Computed values

According to r²SCAN, monoclinic LaY2Ta3O12 (lanthanum yttrium tantalum oxide) (space group C2/c, #15) (remark: without LO-TO splitting) has a highest zone-center phonon frequency of 830 cm⁻¹.
At the a fit to the RPA's screening (on r2SCAN's bands) level, tetragonal KCd2AlTe4 (potassium cadmium aluminum telluride) (space group I-42m, #121) shows an inverse range of the screening of 1.12 Å⁻¹.
At the r2SCAN+rVV10 level, the (100) triclinic Mg4HgCd2ZnSb16 surface (space group P1, #1) shows a surface energy of 0.5 J/m².
At the r²SCAN level, the (011) surface of BaLa4Si3O13 (space group P21/m) shows a surface energy of 0.9 J/m².
According to r2SCAN+rVV10, rhombohedral CaMgSn2Sb4 (calcium magnesium tin antimonide) (space group R-3m, #166) has a density of 5.73 g/cm³, an energy above competing phases of 188 meV/atom, a cohesive energy of 3.01 eV/atom and a states at Fermi level of 0.62 per eV per atom.
According to perturbation theory (r2SCAN), triclinic AgAuAs2Te2 (space group P-1, #2) has an electronic permittivity, as AMSET was given it of 30.1.
According to r2SCAN+U, cubic molybdenum trifluoride (space group Pm-3m, #221) has a shear modulus of 37 GPa and a Young's modulus of 100 GPa.
According to the Boltzmann equation for a metal (r2SCAN, scaled by Ziman's formula, with PBEsol's spin-orbit correction), TiW7 (space group Im-3m) has a phonon-limited resistivity at 77 K by Ziman's formula in r2SCAN, with any correction for spin-orbit coupling of 0.85 μΩ cm.